[PBEsol] GaAl3Sb2As2 (space group No. 6), +1% [010] uniaxial strain (remark: without LO-TO splitting): highest-frequency Γ mode without LO–TO splitting = 347 cm^-1
[PW91] CoNiRhAl (space group No. 119): net magnetization = 0.51 μ_B/atom
[PBE+D3(BJ)] CsCuF2 (space group No. 166) (remark: doubtful): harmonic average of the effective mass of holes over crystal directions = 4.389 m0
[Tersoff (force field)] 2H-SiGe: aggregate shear-wave velocity V_S = 3.806 km/s, Debye temperature derived from elastic moduli = 453.0 K
[PBE] Ni4As3Bi (space group No. 25), -1.5% [100] uniaxial strain: a-axis lattice constant = 3.701 angstrom, b = 5.152 angstrom, unit-cell edge length c = 6.668 angstrom, density = 8.729 g cm⁻³, mean distance to the closest neighbouring atom = 2.456 angstrom, shortest As nearest-neighbour distance = 2.400 angstrom
[SCAN] A15 Mo3Si (space group No. 223) (remark: doubtful): density of states N(E) averaged over approximately E_F ± 0.2 eV = 0.412 states/eV per atom
[MACE-MPA-0 (machine-learned potential)] AgAl (space group R-3m): atomic volume = 16.8 A^3/atom
[PET-OMat-S (machine-learned potential)] B3N2Sb (space group P3m1): atomic volume = 9.9 A^3/atom
[r2SCAN] Cs2PbMgBr6 (space group No. 123): density = 4.398 g cm⁻³, mean distance to the closest neighbouring atom = 2.981 angstrom, a-axis lattice constant = 5.751 angstrom, unit-cell edge length c = 11.15 angstrom, ⟨d⟩ from the Mg site to its 6 NNs = 2.770 angstrom
[PET-OMat-S (machine-learned potential)] ZrCo3B2 (space group No. 191): ΔE_f = -0.58 eV/atom
[r2SCAN] ZnSnSb2 (space group I-42d), at 4 GPa: wavenumber of the lowest-lying optical phonon at the Brillouin zone centre (negative if imaginary) = 39.62 cm^-1
[PBE+D4] Cd2Zn2S3Se (space group No. 156): atomic volume = 23.1 A^3/atom